* Al<sub>2</sub>InP<sub>2</sub>Sb (P3m1, trigonal): r2SCAN meta-GGA lowest q = 0 optical phonon frequency ν<sub>opt</sub> (minus sign if imaginary) 47.30 cm-1
* TiIrRuAl6 (P4mm): PET-OMat-S (machine-learned potential) lowest q = 0 optical phonon frequency ν<sub>opt</sub> (minus sign if imaginary) 88.29 cm-1
* HgCd<sub>3</sub>Se<sub>4</sub> (R3m, rhombohedral): GGA-PBEsol lowest q = 0 optical phonon frequency ν<sub>opt</sub> (minus sign if imaginary) 21.78 cm-1, 300 K lattice thermal conductivity (LTC) transverse to the c axis 2.454 W m⁻¹ K⁻¹
* CdBaOS (P6<sub>3</sub>mc, hexagonal): GGA-PBEsol lowest q = 0 optical phonon frequency ν<sub>opt</sub> (minus sign if imaginary) 46.89 cm-1, mean electronic dielectric constant ε<sub>∞</sub> 5.173, zero-frequency electronic refractive index (directional average) 2.275, double refraction (n<sub>e</sub> − n<sub>o</sub>) -0.220
* InIrTiSr (F-43m, cubic): N12 lowest q = 0 optical phonon frequency ν<sub>opt</sub> (minus sign if imaginary) 103.8 cm-1, double refraction (n<sub>e</sub> − n<sub>o</sub>) 0.000
* CrB-type YSi (Cmcm), +1.6% uniaxial strain along [100]: HSE06 hybrid DFT lowest q = 0 optical phonon frequency ν<sub>opt</sub> (minus sign if imaginary) 150.5 cm-1
* NiAs-type ScTe (P6<sub>3</sub>/mmc, hexagonal), (11-20) biaxial strain, ε = -1%: GGA-PBEsol lowest q = 0 optical phonon frequency ν<sub>opt</sub> (minus sign if imaginary) 122.4 cm-1
* Sn<sub>2</sub>Pd<sub>3</sub>Mg<sub>2</sub> (R3m, rhombohedral): GGA-PBEsol lowest q = 0 optical phonon frequency ν<sub>opt</sub> (minus sign if imaginary) 64.06 cm-1, ρ<sub>ph</sub>(300 K) in the ab plane 11.35 μΩ cm, 300 K lattice-scattering resistivity along c 15.59 μΩ cm, λ<sub>e</sub>-ph 0.388, electronic mean free path at T = 300 K 11.12 nm